Calculated properties

Task: estimate the r²SCAN result for a Mg_{Zr} center in monoclinic zirconium(IV) oxide (net spin 1 μB at charge -1 and 0 μB at charge -2) (remark: one charge is never the lowest (negative U)).
Answer: ΔQ (-1/-2) 2.12 amu^½ Å and maximum displacement of any atom between the q = -1 and q = -2 geometries 0.15 Å

Task: estimate the rev-vdW-DF2 result for the reaction Ir(CH2CHCHCH2)(Cp)* → Ir(CH2CHCHCH2)* + (Cp)* on Ir(111) precovered with 7.4 O per nm² (1.61 nm² cell) (remark: this method missed its lab check on clean surfaces' barriers; DFT didn't follow the whole path).
Answer: Ea from the adsorbed reactant 1.23 eV

Q: What does HSE give for an O atom (bonded to 1 Si at 1.62 Å and 1 Hf at 1.94 Å with an angle of 178°; 2.1 Å from the defect's centre; 0.5 Å into the amorphous HfSiO4 from the interface) at an O vacancy (charge 0; 0.4 Å into the amorphous HfSiO4 from the interface) in a stack of HfSiO4 film on the Si(001) substrate (remark: one small model of the interface)?
A: The O IAO charge (ground state) is -0.81 e.

Q: What does ωB97M-V//ωB97X-D3(BJ) give for gaseous PdCp2⁺ (cation of: bis(cyclopentadienyl)palladium) (remark: a structure keeps a stray imaginary mode)?
A: The spin multiplicity of the lowest electronic state is 2.

Q: What does r²SCAN+rVV10 give for the reaction PH2C(CH3)3(g) → PHC(CH3)3* + H* (dissociative adsorption; PHC(CH3)3 goes to the In atom and H to the As atom) at two bonded surface atoms (bare In and bare As) on clean InAs (110) (1.57 nm² cell)?
A: The difference in zero-point energy between the transition state and the adsorbed state is -0.12 eV, the ZPE contribution to the saddle-point energy relative to the separated reactants is -0.10 eV, the ZPE shift of the initial-state adsorption energy (before reaction) is 0.02 eV and the difference in zero-point energy between the product and the separated reactants (product minus reactants) is -0.03 eV.

Task: estimate the r²SCAN+rVV10 on rescaled r²SCAN geometries result for a F_{i} center in cobalt disilicide (Fm-3m) (another low site, F next to 2 Si, host Co displaced off the lattice sites, 1.07 Å from the nearest ideal Co site) (remark: not checked against measurements).
Answer: relative energy above the r2SCAN lowest-energy site, where F has 2 Si nearest neighbors and host Co atoms are relaxed off their lattice sites, no ZPE 0.06 eV

Q: What does r²SCAN on r²SCAN+rVV10 geometries give for a C atom (in C10H10LaO3; bonded to H, O and 2 C; one of 2 alike) of the adsorbed product of the step O-La(C5H5)2* + O3 → O-La(C5H5)(C5H5O3)* (earlier: LaCp3 binds at O-H and loses Cp as CpH) on OH-terminated α-cristobalite SiO2(101) bearing 4.9 single Si–OH groups per square nanometer (coverage 0.61 per nm²) (remark: the product may have lower forms; less sure, as electrons probably drifted into a level that the hole pulls down)?
A: The Bader charge on core-ionised C, counting the hole's positive charge is -0.61 e and the ΔN_Bader of the adsorbate (core-hole state minus ground state, overestimates charge transfer) is 0.09.

Q: What does r²SCAN on HSE06 geometries give for V_{O}-Lu_{Hf} in monoclinic hafnium(IV) oxide (P21/c) (charge 0, spin 1/2, on the O site with 3 Hf at a mean 2.08 Å, about C1 symmetry, nucleus: Lu with 6 O at 2.13 to 2.27 Å, part of the defect, 4.05 Å from the atom with the most spin)?
A: The Voronoi spin population of the atom is 0.154 electrons.

Q: What does PBE0-D3(BJ) on r²SCAN+rVV10 geometries give for the reaction Si-O + HCl → Si-Cl + H-O of one molecule with one Si-O bond in a-Si4O5N2 (at one 1.61 Å bond picked as typical, with the attacked Si bonded to 2 O and 2 N, and the leaving O to 2 Si at an angle of 167° to the bond) (remark: a learned potential made the glass; the highest of 2 saddles; a higher saddle may lie on the way)?
A: The theoretical E_LUMO − E_HOMO at Γ for the TS cell is 6.07 eV.

Task: estimate the HSE06 (partly with r²SCAN force constants) + T-matrix and Boltzmann transport result for a Bi_{Mg} center in rock-salt magnesium monoxide (charge +3, no free-carrier scattering, 1e20 defects/cm³) (remark: the same calculation in r2SCAN missed its lab check on dopants that give free carriers; the defect's scattering is probably a little low).
Answer: mean phonon-defect scattering rate τ⁻¹ at 2 THz from the force-constant perturbation VK alone 0.38 ns⁻¹, mean phonon-defect scattering rate τ⁻¹ at 3 THz from the force-constant perturbation VK alone 1.9 ns⁻¹, mean phonon-defect scattering rate τ⁻¹ at 4 THz from the force-constant perturbation VK alone 4.5 ns⁻¹, mean phonon-defect scattering rate τ⁻¹ at 6 THz from the force-constant perturbation VK alone 25 ns⁻¹, mean phonon-defect scattering rate τ⁻¹ at 8 THz from the force-constant perturbation VK alone 140 ns⁻¹ and mean phonon-defect scattering rate τ⁻¹ at 12 THz from the force-constant perturbation VK alone 240 ns⁻¹

Task: estimate the LAK + Landauer transport result for the (21-31) twin in hcp Ru with Ag atoms at the boundary (substituting for Ru, 3.21 solute atoms per nm²) (remark: the same calculation in r2SCAN missed its lab check on pure metals' clean boundaries; may not be converged).
Answer: change in specific resistance relative to the clean grain boundary 0.088 fΩ m², specific resistance 0.866 fΩ m², average reflection probability R 56.8 % and conductance per area from the Landauer formula 0.6558 ×10¹⁵ S/m²

Q: What does RPBE on r²SCAN geometries give for tantalum diffusion by exchange with a vacancy in rhodium aluminide (Pm-3m) (on Rh's site, paired with a vacancy of Rh)?
A: The Ta magnetic moment in the lowest-energy configuration is 0 Bohr magnetons.

Task: estimate the PBEsol on HSE06 geometries result for a Re_{Si} center in beta-trisilicon tetranitride (P63/m) (charge +1, spin 1, about Cs symmetry, nucleus: Re with 4 N at 1.85 to 1.94 Å, part of the defect and with the most spin) (remark: transition-metal guests' couplings missed their lab check; the orbital term is left out, and may be large).
Answer: anisotropic ¹⁸⁷Re hyperfine constant b (A∥ = a + 2b) 68.4 MHz

Q: What does r²SCAN give for titanium diffusion by exchange with a vacancy in vanadium aluminium carbide (P63/mmc) (on Al's site, paired with a vacancy of Al) (remark: this method missed its lab check)?
A: The Ea for diffusion at constant cv is 1.11 eV.

Q: What does r²SCAN give for interstitial V in TiTaN2 (I41/amd) (an ordered alloy)?
A: The net Bader charge of vanadium is 0.75 e, the V site moment, m(V) is 0 Bohr magnetons, the V_rel is 20.0 Å3, the minimum V-N distance is 1.92 Å, the minimum V-Ti distance is 2.12 Å and the minimum V-Ta distance is 2.49 Å.

Task: estimate the r²SCAN ΔSCF result for an O atom (bonded to 1 Mg at 1.99 Å and 2 Zr at 2.00 to 2.05 Å; bonded to the added Mg; 4.2 Å into the monoclinic ZrO2(010) from the electrode's outer plane) at Mg on Zr's site (3.2 Å into the monoclinic ZrO2(010) from the electrode's outer plane) in a stack of m-phase ZrO2(010) film between TiN(001) contacts with 5.5 added oxygen atoms per square nanometer (remark: atoms' shifts narrowly missed their lab check; one small model of the interface; includes a wider rearrangement of the stack; the shift's zero is unsure by a few tenths of an eV).
Answer: oxygen 1s core-electron binding energy relative to its average between 3 and 5.5 Å from the metal in defect-free monoclinic ZrO2(010) -0.67 eV

Task: estimate the PBEsol on HSE06 geometries result for Sr_{Hf}-F_{O} in ordered Hf0.5Zr0.5O2 (Pc) (polar orthorhombic phase, Hf and Zr in alternate (001) planes, charge 0, spin 1/2, on the O site with 2 Hf and 1 Zr at a mean 2.11 Å, about C1 symmetry, nucleus: F with 1 Zr at 2.15 Å, 1 Hf at 2.17 Å, 1 Sr at 2.25 Å and 1 O at 2.35 Å, part of the defect, 5.23 Å from the atom with the most spin) (remark: this charge is never the stable one; the defect's images may have set the spin's place; in a test radical the isotropic part was over 25% off the all-electron value).
Answer: ¹⁹F isotropic hfc constant -0.13 MHz and anisotropic ¹⁹F hyperfine constant b (A∥ = a + 2b) 2.18 MHz

Task: estimate the HISS result for a V_{B} center in boron nitride (F-43m) (net spin 3 μB at charge 0 and 2 μB at charge -1).
Answer: ΔQ (0/-1) 0.59 amu^½ Å and maximum displacement of any atom between the q = 0 and q = -1 geometries 0.06 Å

Q: What does GGA-PBEsol give for Sc/V co-substituted Pca2₁ HfO2 (Sc on 3.12% of cation sites, V on 3.12% of cation sites) (stress-free, one quasi-random Hf30ScVO64 cell, uniform polarization reversal with the polar and spacer layers swapping roles) (remark: the same calculation in r2SCAN+rVV10 missed its lab check; another path to the same state is lower; real films switch at far lower fields)?
A: The intrinsic switching field from the maximum slope of the energy path, forward is 14.0 MV/cm and the homogeneous-switching coercive field from the path's steepest slope, backward is 14.2 MV/cm.

Q: What does LAK with a full core hole on r²SCAN geometries give for an O atom (neighbours Ga at 1.83 Å (which has 4 O), In at 2.13 Å (5 O), In at 2.16 Å (6 O)) in amorphous indium gallium zinc oxide with an atomic ratio of In:Ga:Zn = 2:1:1 (defect-free, quenched sample 5, 1 eV broadening, energy scale calibrated to ZnO's measured peak) (remark: such values missed their lab check; a learned potential made the glass)?
A: The oxygen K-edge XAS onset (0.25 Mb cross-section threshold) is 531.83 eV, the centre of gravity of the oxygen K-edge X-ray absorption spectrum over 528–548 eV is 538.19 eV, the location of the 1st of 3 maxima in the O K-edge absorption cross-section is 533.5 eV, the O K-edge XAS peak position (peak 2 of 3) is 536.6 eV and the E_peak (O K-edge absorption, peak 3 of 3) is 540.1 eV.

Q: What does LAK on r²SCAN geometries give for an O atom (neighbours Ga at 1.82 Å (which has 4 O), Ga at 1.95 Å (5 O), Ga at 1.96 Å (4 O); 3.38 Å from the defect) at an O vacancy holding one H (charge -1; as H on metal; the missing O was bonded to 2 Ga and 1 Zn; nearest metals Ga at 1.6 Å, Ga at 1.6 Å, Zn at 2.3 Å, Ga at 2.9 Å and Ga at 3.1 Å) in non-crystalline Ga-Zn oxide of metal composition Ga:Zn = 5:1 (remark: such values missed their lab check; a learned potential made the glass; metals trap two of the electrons)?
A: The ¹⁷O quadrupole coupling C_Q (eQV_zz/h) is 5.30 MHz and the electric-field-gradient (EFG) asymmetry η is 0.30.

Q: What does B3LYP-D4/C-PCM give for the first transition state in the aqueous cleavage of the V-O bond of VO(OH)2-OVO(OH)2 (a cluster model of V2O5) by HF2⁻ (3 further explicit waters, etchant at 1 mol/L, a path on which the metal first binds the new group; at this point: V-F forms and H transfer)?
A: The imaginary frequency (absolute value) is 69 1/cm and the vanadium–fluorine separation along the forming bond is 2.602 Å.

Q: What does r²SCAN give for an O atom (bonded to 2 Ga and 1 Zn; 2.97 Å from the defect) at an O vacancy holding one H (charge -1; as H on metal; the missing O was bonded to 3 Ga; nearest metals Ga at 1.2 Å, Ga at 1.8 Å, Ga at 2.8 Å, Ga at 2.9 Å and Zn at 3.5 Å) in non-crystalline Ga-Zn oxide of metal composition Ga:Zn = 2:1 (remark: not checked against measurements; a learned potential made the glass; metals trap two of the electrons; without the cell's charged background, about 0.2 eV higher per unit of positive charge; with the core hole its sign may differ)?
A: The O 1s binding energy shift in the initial-state approximation, relative to the O mean in the pristine film is -0.30 eV and the initial-state ΔBE(O 1s) vs. the same atom without the defect is -0.13 eV.

Q: What does r²SCAN+rVV10 give for the reaction Si-O + HBr → Si-Br + H-O of one molecule with one Si-O bond in amorphous fluorinated silicon oxide (SiOF) with 7 at.% fluorine (simulation cell Si36F8O68) (at one 1.62 Å bond picked as typical, with the attacked Si bonded to 4 O, and the leaving O to 2 Si at an angle of 142° to the bond) (remark: not checked against measurements; the glass is a bond-switching model)?
A: The insertion energy of the intact molecule from the gas phase to a site beside the bond in the empty glass is -0.45 eV.

Task: estimate the RPBE ΔSCF on r²SCAN+rVV10 geometries result for a C atom (in a molecule with no bond to the surface; bonded to H and 2 C; one of 6 alike) of intact adsorbed benzene on clean Cu(111) surface (coverage 1.14 per nm²) (remark: not checked against measurements; a charge-transfer final state, so the main line may lie higher).
Answer: core-level C 1s binding-energy shift (relative to C bonded to H and 2 C in gaseous C6H6, after adding the adsorbate-free surface's work function) -1.22 eV

Q: What does DFT-LDA give for NaCl-type AlN with 12.5% Li and 12.5% P substitution on the cation sublattice (stress-free, one quasi-random Al36Li6P6N48 cell) (remark: not checked against measurements)?
A: The unit-cell parameter a is 3.995 Å.

Q: What does r²SCAN with half a core hole give for an O atom (neighbours Ga at 1.82 Å (which has 4 O), Zn at 1.99 Å (4 O), Zn at 2.04 Å (5 O), Zn at 2.23 Å (5 O)) in amorphous indium gallium zinc oxide with an atomic ratio of In:Ga:Zn = 2:1:3 (defect-free, quenched sample 5, 1 eV broadening, energy scale calibrated to ZnO's measured peak) (remark: such values missed their lab check; a learned potential made the glass)?
A: The oxygen K-edge XAS onset (0.25 Mb cross-section threshold) is 532.54 eV, the centre of gravity of the oxygen K-edge X-ray absorption spectrum over 528–548 eV is 538.76 eV, the location of the 1st of 3 maxima in the O K-edge absorption cross-section is 535.0 eV, the O K-edge XAS peak position (peak 2 of 3) is 536.9 eV and the E_peak (O K-edge absorption, peak 3 of 3) is 545.0 eV.

Task: estimate the r²SCAN result for an O atom (bonded to 1 Ga and 2 Zn; 2.71 Å from the defect) at an O vacancy holding one H (charge +1; as H on metal; the missing O was bonded to 1 Ga and 3 Zn; nearest metals Ga at 1.7 Å, Zn at 2.2 Å, Zn at 2.3 Å, Zn at 2.6 Å and Zn at 3.4 Å) in amorphous Ga-Zn oxide (Ga:Zn = 1:2) (remark: not checked against measurements; a learned potential made the glass; without the cell's charged background, about 0.2 eV higher per unit of positive charge; with the core hole its sign may differ).
Answer: O 1s binding energy shift in the initial-state approximation, relative to the O mean in the pristine film -0.17 eV and initial-state ΔBE(O 1s) vs. the same atom without the defect 0.25 eV

Q: What does r²SCAN+rVV10 give for Pd on In's site in In3AlAs4 (P-43m) (an ordered alloy) (remark: the spin is unsure)?
A: The no. of unpaired e⁻ (charge 0) is 1.

Task: estimate the r²SCAN result for C_{i}-Ge_{C} in carbon (Fd-3m) (in its lowest form at each charge) (remark: the spin is unsure).
Answer: (0/-1) thermodynamic transition level above the valence band edge 2.58 eV, d(ET − EV)/dp, 0/-1 level 0 meV/GPa and rate of change with pressure of EC − ET for the (0/-1) level 5 meV/GPa

Task: estimate the G0W0@ωB97X-D3(BJ)//ωB97X-D3(BJ) result for gaseous Ta(NtBu)(NEtMe)3 (name: (tert-butylimido)tris(ethylmethylamido)tantalum (TBTEMT)) (remark: not checked against measurements).
Answer: binding energy of occupied level 25 counted down from the HOMO, degenerate levels counted once 19.1 eV, binding energy of occupied level 26 counted down from the HOMO, degenerate levels counted once 21.2 eV, binding energy of occupied level 27 counted down from the HOMO, degenerate levels counted once 21.8 eV, binding energy of occupied level 28 counted down from the HOMO, degenerate levels counted once 22.0 eV, binding energy of occupied level 29 counted down from the HOMO, degenerate levels counted once 23.7 eV and binding energy of occupied level 30 counted down from the HOMO, degenerate levels counted once 25.9 eV

Task: estimate the ωB97M-V without VV10//ωB97X-D3(BJ) result for gaseous V(SiMe3)Cl3 (name: trichloro(trimethylsilyl)vanadium).
Answer: permanent dipole moment (PDM) 2.39 D